Simulation summary

r2SCAN+rVV10 predicts that CuC<sub>5</sub>NH<sub>5</sub>Cl<sub>3</sub> [#2] has a mean net atomic charge of N from Bader analysis of -1.36 e, a mean net atomic charge of H from Bader analysis of 0.23 e, a mean net atomic charge of Cu from Bader analysis of 1.00 e, a mean net atomic charge of C from Bader analysis of 0.20 e and a mean net atomic charge of Cl from Bader analysis of -0.60 e.
r2SCAN+rVV10 predicts that C<sub>4</sub>H<sub>4</sub>AgF<sub>4</sub>N<sub>2</sub>NbO [#64] has a mean net atomic charge of F from Bader analysis of -0.71 e.
r2SCAN+rVV10 predicts that C<sub>23</sub>H<sub>15</sub>BrO [#4] has a mean net atomic charge of C from Bader analysis of 0.02 e, a mean net atomic charge of H from Bader analysis of 0.06 e, a mean net atomic charge of O from Bader analysis of -1.16 e and a mean net atomic charge of Br from Bader analysis of -0.11 e.
r2SCAN gives WV<sub>4</sub>Nb [#216] a mean net atomic charge of Nb from Bader analysis of 0.70 e, a mean net atomic charge of V from Bader analysis of 0.08 e and a mean net atomic charge of W from Bader analysis of -1.01 e.
r2SCAN predicts that Al<sub>4</sub>IrRhSc<sub>2</sub> [#38] has a mean net atomic charge of Sc from Bader analysis of 1.60 e, a mean net atomic charge of Rh from Bader analysis of -3.70 e, a mean net atomic charge of Ir from Bader analysis of -4.30 e and a mean net atomic charge of Al from Bader analysis of 1.20 e.
r2SCAN+rVV10 gives C<sub>17</sub>H<sub>12</sub>BrClN<sub>2</sub>O [#2] a mean net atomic charge of C from Bader analysis of 0.12 e, a mean net atomic charge of H from Bader analysis of 0.08 e, a mean net atomic charge of O from Bader analysis of -1.18 e, a mean net atomic charge of N from Bader analysis of -0.74 e, a mean net atomic charge of Br from Bader analysis of -0.09 e and a mean net atomic charge of Cl from Bader analysis of -0.25 e.
r2SCAN predicts that IrTi<sub>3</sub>Zr<sub>2</sub> [#166] has a mean net atomic charge of Zr from Bader analysis of 0.77 e, a mean net atomic charge of Ti from Bader analysis of 0.48 e and a mean net atomic charge of Ir from Bader analysis of -2.97 e.
r2SCAN+rVV10 predicts that Th<sub>2</sub>BaS<sub>5</sub> [#14] has a mean net atomic charge of Ba from Bader analysis of 1.48 e, a mean net atomic charge of Th from Bader analysis of 2.38 e and a mean net atomic charge of S from Bader analysis of -1.25 e.
r2SCAN+rVV10 gives ZnY<sub>2</sub>Sb [#38] a mean net atomic charge of Y from Bader analysis of 1.52 e, a mean net atomic charge of Zn from Bader analysis of -1.28 e and a mean net atomic charge of Sb from Bader analysis of -1.77 e.
r2SCAN+U gives NpMgCsF<sub>6</sub> [#74] a mean net atomic charge of Cs from Bader analysis of 0.93 e, a mean net atomic charge of Mg from Bader analysis of 1.79 e, a mean net atomic charge of Np from Bader analysis of 2.36 e and a mean net atomic charge of F from Bader analysis of -0.85 e.
r2SCAN gives In<sub>3</sub>ZnPd<sub>4</sub>Sr<sub>2</sub> [#115] a mean net atomic charge of Sr from Bader analysis of 1.44 e, a mean net atomic charge of Pd from Bader analysis of -0.93 e, a mean net atomic charge of Zn from Bader analysis of 0.13 e and a mean net atomic charge of In from Bader analysis of 0.24 e.
r2SCAN gives In<sub>2</sub>IrLa<sub>3</sub> [#65] a mean net atomic charge of La from Bader analysis of 1.29 e, a mean net atomic charge of Ir from Bader analysis of -1.93 e and a mean net atomic charge of In from Bader analysis of -0.96 e.
r2SCAN predicts that Ca4Ni2Ga3 [C2/m] has a mean net atomic charge of Ca from Bader analysis of 1.24 e, a mean net atomic charge of Ni from Bader analysis of -1.06 e and a mean net atomic charge of Ga from Bader analysis of -0.94 e.
r2SCAN+rVV10 predicts that Sr3YbI8 [Cm] has a mean net atomic charge of Sr from Bader analysis of 1.56 e, a mean net atomic charge of Yb from Bader analysis of 1.50 e and a mean net atomic charge of I from Bader analysis of -0.77 e.
r2SCAN predicts that Ni6Cu5As [Immm] has a mean net atomic charge of Ni from Bader analysis of -0.01 e, a mean net atomic charge of Cu from Bader analysis of 0.05 e and a mean net atomic charge of As from Bader analysis of -0.15 e.
r2SCAN+rVV10 predicts that LaRbTeSe [#160] has a mean net atomic charge of Rb from Bader analysis of 0.78 e, a mean net atomic charge of La from Bader analysis of 1.81 e, a mean net atomic charge of Te from Bader analysis of -1.26 e and a mean net atomic charge of Se from Bader analysis of -1.34 e.
r2SCAN predicts that Zn<sub>6</sub>CuV [#123] has a mean net atomic charge of V from Bader analysis of 0.83 e, a mean net atomic charge of Cu from Bader analysis of -0.17 e and a mean net atomic charge of Zn from Bader analysis of -0.11 e.
r2SCAN+rVV10 gives CuNa<sub>3</sub>Sb<sub>3</sub> [#12] a mean net atomic charge of Na from Bader analysis of 0.82 e, a mean net atomic charge of Cu from Bader analysis of -0.14 e and a mean net atomic charge of Sb from Bader analysis of -0.78 e.
r2SCAN predicts that Ra2GdTaO6 [Fm-3m] has a mean net atomic charge of Ra from Bader analysis of 1.62 e, a mean net atomic charge of Gd from Bader analysis of 2.12 e, a mean net atomic charge of Ta from Bader analysis of 2.99 e and a mean net atomic charge of O from Bader analysis of -1.39 e.
r2SCAN predicts that InCo<sub>3</sub>Ge<sub>2</sub> [#191] has a mean net atomic charge of Co from Bader analysis of -0.17 e, a mean net atomic charge of In from Bader analysis of 0.45 e and a mean net atomic charge of Ge from Bader analysis of 0.02 e.
r2SCAN gives Al<sub>3</sub>Zr<sub>5</sub>Mg [#193] a mean net atomic charge of Zr from Bader analysis of 0.69 e and a mean net atomic charge of Al from Bader analysis of -1.54 e.
r2SCAN predicts that WNi4Ru [F-43m] has a mean net atomic charge of W from Bader analysis of 0.91 e, a mean net atomic charge of Ni from Bader analysis of -0.17 e and a mean net atomic charge of Ru from Bader analysis of -0.22 e.
r2SCAN gives Fe<sub>2</sub>ScB<sub>6</sub> [#71] a mean net atomic charge of Sc from Bader analysis of 1.68 e, a mean net atomic charge of Fe from Bader analysis of 0.49 e and a mean net atomic charge of B from Bader analysis of -0.44 e.
r2SCAN predicts that PdRh<sub>5</sub> [#65] has a mean net atomic charge of Rh from Bader analysis of 0.02 e and a mean net atomic charge of Pd from Bader analysis of -0.09 e.